First-principles data

| crystal | space group | functional | remark | heat of formation [eV/atom] |
|---|---|---|---|---|
| Ti3C2F | P-4m2 | DFT (r2SCAN) | doubtful: it includes the strain energy of another functional's geometry | -1.05 |
| TaNb2CN2 | Immm | PET-OMAD-S (machine-learned potential) | - | -1.03 |